Ni4CuIn in F-43m, Zn substituting for Ni, 1 in 16 / DFT (r2SCAN) (remark: not the ground state; doubtful) / substitution energy -0.2 eV
TiCoSn in #62, Cd replacing Sn (CdSn), substituted fraction x = 1/8 / PET-OMAD-S (machine-learned potential) / substitution energy 1.2 eV
IrCuAl2 in #225, Ga replacing Al (GaAl), substituted fraction x = 1/16 / PET-OMat-S (machine-learned potential) / substitution energy 0.9 eV
HfTi4Mo3Si8 in #25, As replacing Si (AsSi) (site 2 of 4), substituted fraction x = 1/16 / DFT-PBEsol / substitution energy 0.1 eV
germanium disulphide in #137, Sn replacing S (SnS), substituted fraction x = 1/16 / DFT (r2SCAN) (remark: doubtful: it includes the strain energy of another functional's geometry) / substitution energy 1.2 eV
alpha-SrSiO3 in C2/c, Lu substituting for Sr (site 2 of 2), 1 in 6 / DFT-PBEsol / substitution energy 2.1 eV
BeZnGe2N4 in #82, Ga replacing Ge (GaGe) (site 2 of 2), substituted fraction x = 1/10 / MACE-MPA-0 (machine-learned potential) / substitution energy -0.2 eV
Cu3AsS4 in P-43m, Mo substituting for Cu, 1 in 12 / DFT (LDA) (remark: doubtful: it includes the strain energy of another functional's geometry) / substitution energy 0.2 eV
In2HfSe3 in #11, Zn replacing In (ZnIn) (6-fold site), substituted fraction x = 1/8 / rev-vdW-DF2 (remark: doubtful: it includes the strain energy of another functional's geometry) / substitution energy 0.9 eV
Ba2CaSnSe4 in #10, In replacing Sn (InSn), substituted fraction x = 1/4 / DFT-PBEsol / substitution energy 0.5 eV
chalcopyrite copper indium disulfide, vanadium replacing In, substituted fraction x = 1/8 / hybrid DFT (HSE06) / substitution energy -1.1 eV
K2NiF4-type Ca2SiO4 in I4/mmm, Sn substituting for Ca, 1 in 10 / hybrid DFT (HSE06) (remark: doubtful: it includes the strain energy of another functional's geometry) / substitution energy 5.6 eV